DFT results

Within DFT (r2SCAN), Ca substituting for Mg in SrMg2InGe (I4mm) (1 in 10) is found to have a length of lattice vector a of 4.611 Å, a length of lattice vector c of 12.33 Å, an average distance from the dopant site to its 8 nearest neighbors of 3.136 Å and a relative change in volume per atom of 2.796 %. Within r2SCAN+rVV10, MgLaSn (No. 129) is found to have an average DOS within approximately ±0.4 eV of the Fermi level of 0.691 states/eV per atom. Within DFT (r2SCAN), the CrRh4 (110) surface (No. 87) (4.2 Å thin film) is found to have a net magnetic moment μ of 0.4 μB per atom. A neutral cobalt antisite on the gallium site (CoGa) in Mn2Co3Ga (No. 164) (simulation box of 36 atoms) was studied in DFT (PBEsol), where its average nearest-neighbor outward relaxation at the defect site equals -0.057 Å and its maximum host-atom displacement equals 0.065 Å. The (10-10) surface of ErNiAl (P-62m) (6.0 Å film) was studied in DFT (PBEsol), where its average nearest-neighbor distance equals 2.582 Å, its distance between the top and bottom atomic planes of the slab equals 4.840 Å and its min. internuclear distance equals 2.445 Å. Within PBEsol+D3(BJ), Cs4Na4Tl4Bi3Sb (No. 160) (remark: doubtful: it includes the strain energy of another functional's geometry) is found to have a ΔE_f of -0.3 eV per atom. A (11-20) film of Rb2K2BeAs2 (approximately 8 Å thick, indexed in the ordered unit cell, with Zn on the outermost Be sites) was studied in DFT (r2SCAN), where its conduction band minimum below the vacuum level equals 2.2 eV. A neutral vacant palladium site (VPd) (next to 10 Au and 2 Pd) in Pd3Au7 (No. 12) (30-atom supercell, Au-rich conditions) was studied in PET-MAD-S 1.6 (machine-learned potential), where its defect formation enthalpy ΔH_f equals 0.7 eV. Within HSEsol, a neutral O vacancy (site 2 of 2) in Zr2O (P-31m) (27-atom cell) (remark: doubtful: the average over energy may be far from the value at the Fermi level itself, and can even change the other way) is found to have an average DOS within approximately ±0.4 eV of the Fermi level of 0.327 states/eV per atom. Within hybrid DFT (HSE06), a neutral vacant selenium site (VSe) (site 3 of 3) in Cd5HgS3Se3 (No. 8) (simulation box of 36 atoms) is found to have a computed largest energy gap near the Fermi level of 1.731 eV and a computed energy separation between the highest filled and lowest empty states of 1.731 eV. Within PET-MAD-S 1.6 (machine-learned potential), a gallium substitutional on aluminum (GaAl) in B8 aluminium arsenide (site fraction 1/24) is found to have a substitution energy of 0.7 eV. Within DFT (PBEsol), a neutral vacant tungsten site (VW) (site 2 of 3) in ordered W0.625Mo0.375 (No. 123) (32-atom supercell, Mo-rich conditions) is found to have a defect formation enthalpy ΔH_f of 3.4 eV. the Mo2Rh2Pt5 (100) surface (No. 12) (8.2 Å thin film) was studied in HSE12s (remark: doubtful: the k-mesh, or the interpolation on it, may be too coarse), where its average DOS within approximately ±0.2 eV of the Fermi level equals 0.620 states/eV per atom. Within DFT (PBEsol), Mn8InCo15Si8 (No. 216) is found to have an average DOS within approximately ±0.4 eV of the Fermi level of 0.406 states/eV per atom, a spin polarisation of the electronic states near the Fermi level of 39.88 % and a largest atomic spin magnetic moment of 2.978 Bohr magnetons. Within LAK, a sheet of HfTeSe4 (P2/m) (2 layers) is found to have an E_vac − E_VBM of 5.7 eV. Within PBEsol+DMFT, C substituting for N (next to 6 Ta) in Ta3MoN2 (P3m1) (1 in 8) is found to have a largest lasting magnetic moment of any d shell in the paramagnetic regime of 0.120 Bohr magnetons and a maximum instantaneous local moment of a d shell of 1.777 Bohr magnetons.